At the r²SCAN+rVV10//rev-vdW-DF2 level, the reaction Si3H8* → SiH3SiH2* + SiH3* on Si-terminated NbSi2(10-12) precovered with 7.8 CH3 per nm² (1.53 nm² cell) (remark: not checked against measurements; the surface itself rearranges; it may split as it lands; the layer rearranges into a higher form than its reference, and a lower one may exist; may include a further rebuilding of the surface) shows a ΔE_r (each adsorbed species calculated separately) of -0.53 eV.